Within HSE, AlCoPt4Ru2 (space group P4/mmm) (remark: not the ground state; doubtful; without LO-TO splitting) is found to have a top zone-centre optical mode of 264 cm⁻¹.

Mn2SbBi (space group R-3m) was studied in PET-OMat-S (machine-learned potential), where its second-order elastic constant C44 equals 32.09 GPa, its Hill-averaged Poisson ratio equals 0.385, its polycrystalline longitudinal sound velocity equals 3.260 km/s, its speed of sound (shear waves, polycrystal) equals 1.408 km/s and its Debye temperature from elastic constants equals 166.5 K.